Simulation summary

[DFT-PBEsol] tetragonal Ti2TaGe2 (space group P4/mbm): c33 = 230.7 GPa, c44 = 115.7 GPa, ν (Hill average) = 0.241, longitudinal sound velocity vl (polycrystalline) = 5.835 km s⁻¹, aggregate shear-wave velocity VS = 3.410 km s⁻¹, Debye temperature from elastic constants = 449.7 K